Simulation summary

Antisite indium on the sulfur sublattice in lanthanum indium sulfide (LaInS3) in Pnma (site 4c at 0.35 0.25 0.51, in the growth that favours it most) was studied in r2SCAN with HSE06 band edges (remark: further charges may be stable), where its formation energy at the VBM for charge state +3 equals -1.04 eV, its formation energy at the VBM for charge state +2 equals 0.06 eV, its formation energy at the VBM for charge state +1 equals 1.51 eV, its formation energy at the VBM for charge state 0 equals 2.96 eV, its formation energy at the VBM for charge state -1 equals 4.50 eV and its formation energy at the VBM for charge state -3 equals 8.99 eV.
Within r2SCAN+rVV10 with HSE06 band edges, a fluorine-for-sulfur substitution in α-SnS in Pnma (in the growth that favours it most) (remark: further charges may be stable) is found to have a formation energy at the VBM for charge state +1 of 0.27 eV, a formation energy at the VBM for charge state 0 of 1.35 eV and a formation energy at the VBM for charge state -1 of 2.26 eV.
A zirconium-for-scandium substitution in RbBaScSi3O9 in P21/c (in the growth that favours it most) was studied in r2SCAN with HSE06 band edges (remark: further charges may be stable), where its formation energy at the VBM for charge state +1 equals -4.12 eV.
Within r2SCAN with HSE06 band edges, interstitial H in BaMg5As4 in P-3m1 (in the growth that favours it most) is found to have a formation energy at the VBM for charge state +1 of 0.87 eV and a formation energy at the VBM for charge state -1 of 1.97 eV.